Simulation summary

Crystal  Space group  Functional  Remark  Result
ZnCdPbMgTe$_{4}$  P2/m  TASK  -  directional harmonic mean hole mass ⟨1/m$_{h}$*⟩⁻¹ 0.287 m_0
AgRbCsSb  P2$_{1}$/m  r2SCAN+rVV10  -  directional harmonic mean hole mass ⟨1/m$_{h}$*⟩⁻¹ 1.743 m_0
Zn$_{2}$Pb$_{2}$S$_{3}$Te  P3m1  PBEsol  doubtful: the gap is so narrow that the bands may be inverted  directional harmonic mean hole mass ⟨1/m$_{h}$*⟩⁻¹ 0.342 m_0
LaBiO2Se  I4mm  LDA  -  directional harmonic mean hole mass ⟨1/m$_{h}$*⟩⁻¹ 1.058 m_0
TaLuO$_{4}$  I4$_{1}$/a  r2SCAN  -  directional harmonic mean hole mass ⟨1/m$_{h}$*⟩⁻¹ 2.031 m_0
AlSc$_{2}$Rb$_{3}$Sb$_{3}$H$_{3}$  R3  r2SCAN+D3(BJ)-ATM  doubtful  directional harmonic mean hole mass ⟨1/m$_{h}$*⟩⁻¹ 3.256 m_0
Al$_{3}$RhS$_{6}$  R$\bar{3}$  LDA  -  directional harmonic mean hole mass ⟨1/m$_{h}$*⟩⁻¹ 2.254 m_0; Hill-averaged shear modulus G$_{H}$ 53.00 GPa; E$_{Hill}$ 131.9 GPa; elastic constant C$_{11}$ 172.9 GPa; elastic constant C$_{12}$ 46.76 GPa
Ac$_{2}$CdO$_{4}$  I4/mmm  PBEsol  -  directional harmonic mean hole mass ⟨1/m$_{h}$*⟩⁻¹ 0.567 m_0
GaYNa$_{2}$S$_{4}$  I$\bar{4}$  r2SCAN  doubtful: two programs disagree under PBEsol  directional harmonic mean hole mass ⟨1/m$_{h}$*⟩⁻¹ 2.720 m_0
SnGa$_{2}$S  I$\bar{4}$2d  r2SCAN  -  directional harmonic mean hole mass ⟨1/m$_{h}$*⟩⁻¹ 0.126 m_0; maximum zone-centre phonon frequency ω$_{max}$ of the modelled cell 257.3 cm-1
K$_{3}$H$_{2}$F  I4/mmm  r2SCAN  -  directional harmonic mean hole mass ⟨1/m$_{h}$*⟩⁻¹ 1.501 m_0
NbRb$_{2}$SeI$_{2}$Br$_{3}$  Fmm2  HSE06  doubtful  directional harmonic mean hole mass ⟨1/m$_{h}$*⟩⁻¹ 1.210 m_0